[MACE-MPA-0 (machine-learned potential)] SnInAgAu [P2/m, monoclinic], (2,2) superlattice (remark: doubtful: it relaxed to a cell whose proportions differ from the given one's by over 8%): mean atomic volume = 23.7 Å^3/atom
[DFT (PBEsol)] Co2HfSi [P4/mmm, tetragonal]: E_form = -0.53 eV per atom
[TPSS] PbSiGe2 [R3m, rhombohedral] (remark: doubtful: it includes the strain energy of another functional's geometry): E_form = 0.27 eV per atom
[r2SCAN+D3(BJ)] InGaS2, sheet, two layers, turned 180°, S over In (remark: doubtful): conduction band minimum below the vacuum level = 4.84 eV
[DFT (PBE)] SnMnCu2Se2S2 [P-42_1m, tetragonal], (2,2) superlattice: mean atomic volume = 22.4 Å^3/atom
[DFT (PBE)] La2SbF2Br [P4mm, tetragonal]: theoretical density = 6.151 g/cc, average nearest-neighbor distance = 2.781 Å, a-axis length = 4.375 Å, unit-cell parameter c = 7.299 Å, average nearest-neighbor distance around Br (CN = 9) = 3.209 Å
[r2SCAN+D3(BJ)] CdBr2, atomically thin sheet, 180°-twisted bilayer with Br directly above non-interfacial Br: bilayer E_bind per unit area = 0.186 J/m^2
[DFT (PBE)] Hf2N [P42/mnm]: E_form = -1.23 eV per atom